Simulation summary

Compound; System; Functional; Remark; Forward intrinsic coercive field (maximum-slope estimate from the switching path) [MV/cm]; Intrinsic coercive field from max. dE/dP along the path, backward switching [MV/cm]
polar orthorhombic (Pca21) ZrO₂ with Ba on 3.12% of the cation sites and compensating vacancies on 1.56% of the O sites; (001) film at +1% biaxial strain, one quasi-random Zr31BaO63 cell, uniform polarization reversal with oxygen crossing the cation planes, through Pbcm; r²SCAN+rVV10; "this method missed its lab check; real films switch at far lower fields"; 14.2; 14.1
wurtzite AlN doped with 8.33% B on the cation sites, with the dopants aligned in continuous columns along the c axis; stress-free, Al44B4N48 cell, uniform polarization reversal through the layered hexagonal structure; r²SCAN+rVV10; "this method missed its lab check; real films switch at far lower fields"; 36.9; 36.9
polar orthorhombic (Pca21) Hf0.5Zr0.5O2 with Y on 6.25% of the cation sites and compensating vacancies on 1.56% of the O sites; (001) film at +3% biaxial strain, one quasi-random Hf15Zr15Y2O63 cell, uniform polarization reversal with oxygen crossing the cation planes, through Pbcm; LDA; "the same calculation in r2SCAN+rVV10 missed its lab check; real films switch at far lower fields"; 15.7; 14.7
Sc-doped, O-deficient Pca2_1 ZrO₂ with Sc on 6.25% of cation sites and O vacancies on 1.56% (charge-compensating) plus 1.56% (uncompensated) of the O sites; stress-free, one quasi-random Zr30Sc2O62 cell, uniform polarization reversal with oxygen crossing the cation planes, through Pbcm; LDA; "the same calculation in r2SCAN+rVV10 missed its lab check; real films switch at far lower fields"; 14.1; 13.8
polar orthorhombic (Pca21) HfO₂ with Mn on 6.25% of the cation sites and compensating vacancies on 3.12% of the O sites; stress-free, one quasi-random Hf30Mn2O62 cell, uniform polarization reversal through the tetragonal structure; r²SCAN+rVV10; "this method missed its lab check; real films switch at far lower fields"; 14.3; 10.3
Gd-doped wurtzite AlN with Gd on 33.3% of cation sites; (0001) film at +2% biaxial strain, one quasi-random Al32Gd16N48 cell, uniform polarization reversal through the layered hexagonal structure; LDA; "the same calculation in r2SCAN+rVV10 missed its lab check; real films switch at far lower fields"; 24.3; 24.7
polar orthorhombic (Pca21) HfO₂ with Ba on 3.12% of the cation sites and compensating vacancies on 1.56% of the O sites; (111) film at +3% biaxial strain, one quasi-random Hf31BaO63 cell, uniform polarization reversal with the polar and spacer layers swapping roles; r2SCAN; "the same calculation in r2SCAN+rVV10 missed its lab check; real films switch at far lower fields"; 9.3; 6.2
AlN (wurtzite), Mg content 25% and Ta content 12.5% of cation sites; (0001) film at +2% biaxial strain, one quasi-random Al30Mg12Ta6N48 cell, uniform polarization reversal through the layered hexagonal structure; r²SCAN+rVV10; "this method missed its lab check; real films switch at far lower fields"; 11.6; 10.4
polar orthorhombic (Pca21) Hf0.5Zr0.5O2; (111) film at +2% biaxial strain, one quasi-random Hf16Zr16O64 cell, uniform polarization reversal through the tetragonal structure; r²SCAN+rVV10; "this method missed its lab check; real films switch at far lower fields"; 11.5; 11.1
polar orthorhombic (Pca21) Hf₀.₅Zr₀.₅O₂ with Mg on 3.12% of the cation sites and compensating vacancies on 1.56% of the O sites; (111) film at +3% biaxial strain, one quasi-random Zr16Hf15MgO63 cell, uniform polarization reversal with the polar and spacer layers swapping roles; r2SCAN; "the same calculation in r2SCAN+rVV10 missed its lab check; another path to the same state is lower; real films switch at far lower fields"; 7.9; 7.1
polar orthorhombic Hf₀.₂₅Zr₀.₇₅O₂ (space group 29) with a cation-site Ge fraction of 6.25%; stress-free, one quasi-random Zr23Hf7Ge2O64 cell, uniform polarization reversal with oxygen crossing the cation planes, through Pbcm; r2SCAN; "the same calculation in r2SCAN+rVV10 missed its lab check; real films switch at far lower fields"; 18.1; 18.2
polar orthorhombic (Pca21) ZrO₂ with Gd on 6.25% of the cation sites and compensating vacancies on 1.56% of the O sites; (111) film at 0% biaxial strain, one quasi-random Zr30Gd2O63 cell, uniform polarization reversal with oxygen crossing the cation planes, through Pbcm; r²SCAN+rVV10; "this method missed its lab check; real films switch at far lower fields"; 15.3; 14.1
polar orthorhombic (Pca21) Hf₀.₅Zr₀.₅O₂ with Sc on 6.25% of the cation sites and compensating vacancies on 1.56% of the O sites; (001) film at -2% biaxial strain, one quasi-random Hf15Zr15Sc2O63 cell, uniform polarization reversal with the polar and spacer layers swapping roles; r²SCAN+rVV10; "this method missed its lab check; real films switch at far lower fields"; 11.7; 11.1
polar orthorhombic (Pca21) HfO2 with La on 6.25% of the cation sites and Mo on 3.12% of the cation sites; stress-free, one quasi-random Hf29La2MoO64 cell, uniform polarization reversal with oxygen crossing the cation planes, through Pbcm; r2SCAN; "the same calculation in r2SCAN+rVV10 missed its lab check; real films switch at far lower fields"; 18.2; 18.1
polar orthorhombic (Pca21) Hf₀.₅Zr₀.₅O₂ with La on 6.25% of the cation sites and compensating vacancies on 1.56% of the O sites; (111) film at -1% biaxial strain, one quasi-random Hf15Zr15La2O63 cell, uniform polarization reversal with oxygen crossing the cation planes, through Pbcm; r2SCAN; "the same calculation in r2SCAN+rVV10 missed its lab check; real films switch at far lower fields"; 16.6; 16.0
polar Pca2₁ ZrO₂ with cation-site Y and anion-site F fractions of 3.12% and 1.56% respectively; stress-free, one quasi-random Zr31YO63F cell, uniform polarization reversal with the polar and spacer layers swapping roles; r²SCAN+rVV10; "this method missed its lab check; real films switch at far lower fields"; 10.6; 9.3